Calculated properties

Ti2NbIr (space group P42/mmc) was studied in r²SCAN, where its mean Bader atomic volume of titanium equals 11.3 Å3, its mean Bader atomic volume of niobium equals 15.4 Å3 and its mean Bader atomic volume of iridium equals 26.5 Å3.

Within r2SCAN+rVV10, C17H15ClO5 (space group P-1) is found to have a mean Bader atomic volume of carbon of 9.5 Å3, a mean Bader atomic volume of hydrogen of 6.1 Å3, a mean Bader atomic volume of oxygen of 15.6 Å3 and a mean Bader atomic volume of chlorine of 28.0 Å3.

Within r²SCAN, CuSn2 (space group Pnma) is found to have a mean Bader atomic volume of copper of 14.8 Å3 and a mean Bader atomic volume of tin of 24.7 Å3.

Within r2SCAN+rVV10, Ba2Bi2Sn (space group Cmc21) is found to have a mean Bader atomic volume of barium of 30.9 Å3, a mean Bader atomic volume of tin of 36.2 Å3 and a mean Bader atomic volume of bismuth of 50.1 Å3.

Within r²SCAN, Cu3K7O8 (space group P-1) is found to have a mean Bader atomic volume of potassium of 20.2 Å3, a mean Bader atomic volume of copper of 13.2 Å3 and a mean Bader atomic volume of oxygen of 16.5 Å3.

CsO6SbTe (space group P312) was studied in r²SCAN, where its mean Bader atomic volume of cesium equals 37.2 Å3, its mean Bader atomic volume of antimony equals 9.3 Å3, its mean Bader atomic volume of tellurium equals 8.8 Å3 and its mean Bader atomic volume of oxygen equals 16.3 Å3.

BaBe2H6 (space group C2/c) was studied in r²SCAN, where its mean Bader atomic volume of barium equals 26.2 Å3, its mean Bader atomic volume of beryllium equals 2.1 Å3 and its mean Bader atomic volume of hydrogen equals 10.7 Å3.

CaInF5 (space group C2/c) was studied in r²SCAN, where its mean Bader atomic volume of calcium equals 12.0 Å3, its mean Bader atomic volume of indium equals 11.3 Å3 and its mean Bader atomic volume of fluorine equals 17.3 Å3.